DFT results

compound  space group  case  method  remark  result
YMnNiGe2  F222  -  r2SCAN  -  magnetic moment 0.82 μB per atom
BaRuCoAs2  I-4m2  -  BEEF-vdW  -  density of states within about 0.2 eV of the Fermi energy 0.496 states/eV per atom
Ta4CuNi2  Cmmm  -  r2SCAN  -  volume 14.7 A^3/atom
Li2MgCdBiSb  Pmm2  -  PBEsol  doubtful: the gap is so narrow that the bands may be inverted  direction-averaged hole mass mh (harmonic mean) 0.063 m₀
TiAg  Pmma  -  LDA+SOC  -  density of states within about 0.2 eV of the Fermi energy 1.422 states/eV per atom; highest spin moment of any atom 0.394 Bohr magnetons; maximum absolute site-resolved orbital moment m_orb 0.004 Bohr magnetons
YNi2Ge  R-3m  -  HSE06  -  Debye temperature ΘD from the average sound velocity 329.1 K
Sc4Al3N7  R3m  -  r2SCAN  -  E_form -1.79 eV per atom
ordered In0.375Ga0.625Se0.625S0.375  P3m1  +0.75% biaxial strain in the (0001) plane  r2SCAN+D3(BJ)  without LO-TO splitting  highest phonon wavenumber at q = 0 (without LO–TO splitting) 316 cm⁻¹
KCuTe  P-6m2  -  PET-OMat-S (machine-learned potential)  without LO-TO splitting  highest phonon wavenumber at q = 0 (without LO–TO splitting) 165 cm⁻¹
ordered ZnAl1.5In0.5O4  R-3m  -  SevenNet-0 (machine-learned potential)  -  polycrystalline transverse sound velocity 3.868 km/s; Debye temperature ΘD from the average sound velocity 585.3 K
Cs2KIrBr6  Fm-3m  -  HSE06  -  volume 36.0 A^3/atom
tantalum diselenide  R-3m  +3.38% shear strain between [1-100] and [11-20]  r2SCAN+D3(BJ)  -  mean NN distance 2.582 Å; minimum first-shell coordination distance d_min of Ta 2.582 Å; maximum distance from Ta to its first-shell neighbors 2.598 Å
Ag3Au3TaNbS8  C222  -  HSE06  -  computed electronic band gap 1.93 eV
AuPS2  Pm  -  r2SCAN+D4  -  E_form -0.21 eV per atom
Ag2ZnSiSe4  Pc  -  PET-OMAD-S (machine-learned potential)  -  Debye temperature ΘD from the average sound velocity 203.6 K
lithia  Fm-3m  +6.75% shear strain between [001] and [110]  DSH  -  computed smallest valence-to-conduction band gap at the same k-point 9.222 eV